First-principles data

near-interfacial V_O defect containing 2 added H atoms, m-HfO2(001) on a-SiO2, 0.7 Å from interface 1 in m-HfO2 | HSE06 (remark: one site in one model; a metastable level; the passivant doesn't stay bonded at the defect; a nearby site is lower; a lower state of another sort isn't counted; its depth differs with its charge; this method missed its lab check) | Fermi level above the monoclinic HfO2 VBM at which charge states +4 and +3 have equal formation energy 3.33 eV